1. hydroxylated (-111) surface of monoclinic HfO2 with 2.3 terminal and 2.3 bridging OH groups per nm², surface Hf atom (bonded to 6 O, and to F of the adsorbate; 1.6 Å below the adsorbate-free surface's top heavy atom; one of 2 alike) beside intact adsorbed TaF5, θ = 0.76 nm⁻²: r2SCAN+rVV10 (remark: partly dissociated, with a bond stretched by over 18%; a bond of the surface opens) shortest bond length Hf-O 2.00 Å, longest bond length Hf-O 2.35 Å, bond length Hf-F (to the adsorbate) 2.13 Å